Calculations on F on O's site next to N on O's site in theta-Al2O3 [C2/m] (charge -1, spin 1/2, on the O site with 3 Al at a mean 1.83 Å and the O site with 4 Al at a mean 1.93 Å, about C1 symmetry, nucleus: O with 3 Al at 1.78 to 1.88 Å, 3.4 Å from the atom with the most spin) with PBEsol on HSE06 geometries (remark: this charge is never the stable one) yield an isotropic ¹⁷O hyperfine constant A_iso of -90.9 MHz, a ¹⁷O dipolar hyperfine coupling T (A∥ = a_iso + 2T) of -4.61 MHz, a CQ(¹⁷O) of 3.07 MHz and an atomic spin population (Voronoi partitioning) of 0.053 electrons.
With rev-vdW-DF2, we obtain for SiH3SiH2SiH2 on CO-covered, Si-terminated Mo3Si(110) (CO coverage 3.0 nm⁻²) (1.35 nm² of surface per periodic cell) a nearest-neighbour distance from adsorbate Si to surface Si of 2.33 Å, a shortest Si–Mo bond length between adsorbate and surface of 2.52 Å, a shortest H–Mo bond length between adsorbate and surface of 1.81 Å, a longest Si–H bond in the adsorbed species of 1.71 Å and a maximum Si–Si bond distance in the adsorbate of 2.63 Å.
Calculations on gaseous InBr3(C2H4) (name: tribromo(ethylene)indium) with binary-encounter-Bethe (BEB) theory on G0W0 levels//ωB97X-D3(BJ) (remark: this method missed its lab check) yield a peak electron-impact total ionization cross section (TICS) of 21.9 Å².
With r²SCAN ΔSCF, we obtain for a Zn atom (neighbours O at 1.92, 1.97, 1.97 and 2.12 Å; nearest metal Ga at 2.79 Å) in non-crystalline Ga-Zn oxide of metal composition Ga:Zn = 1:2 (non-defective cell, melt-quench realization 6) (remark: not checked against measurements; a learned potential made the glass) a zinc 2p core-level binding energy minus its mean value in the film without defects of -0.07 eV.